formula  space group  system  method  remark  result
HfO2  Pca21  Ti on Hf's site next to interstitial H, charge +2, spin 1/2, about C1 symmetry, nucleus: Ti with 7 O at 1.89 to 2.43 Å and 1 H at 2.33 Å, part of the defect, 2.07 Å from the atom with the most spin  DD-PBE0 on HSE06 geometries  not checked against measurements; the electron may be partly the host's own  quadrupole coupling eQVzz/h of ⁴⁷Ti 39.4 MHz
amorphous In-Zn oxide (In:Zn = 1:1)  -  O atom (bonded to 2 In and 2 Zn at 1.94 to 2.17 Å), defect-free, quenched sample 6  r2SCAN with semicore states  such values missed their lab check; a learned potential made the glass  quadrupole coupling C_Q of ¹⁷O 3.19 MHz
non-crystalline Ga-Zn oxide of metal composition Ga:Zn = 1:2  -  Ga atom (with a share of the trapped electrons; neighbours O at 1.88, 1.90 and 1.91 Å; nearest metal Zn at 2.42 Å; 4.68 Å from the defect) at interstitial H (charge -1; as a hydroxyl; nearest metals Ga at 2.5 Å, Zn at 2.6 Å, Zn at 2.7 Å, Zn at 2.8 Å and Ga at 2.8 Å)  LAK ΔSCF on r2SCAN geometries  not checked against measurements; a learned potential made the glass; metals trap two of the electrons, and in HSE06 such forms are almost never as stable as charge +1; without the cell's charged background, about 0.2 eV higher per unit of positive charge  core-level Ga 2p binding-energy shift (relative to its element's mean in the defect-free film) -0.52 eV
amorphous In-Ga-Zn oxide (In:Ga:Zn = 1:3:6)  -  Zn atom (bonded to 3 O; to 4 O without the defect; 2.68 Å from the defect) at an O vacancy holding one H (charge -1; as H on metal; the missing O was bonded to 1 Ga and 3 Zn; nearest metals Zn at 1.9 Å, Zn at 2.0 Å, Ga at 2.1 Å, Zn at 2.7 Å and Ga at 2.8 Å)  DFT (r2SCAN)  such values missed their lab check; a learned potential made the glass; metals trap two of the electrons, and in HSE06 such forms are almost never as stable as charge +1  quadrupole coupling C_Q of ⁶⁷Zn 52.0 MHz; field-gradient asymmetry η 0.13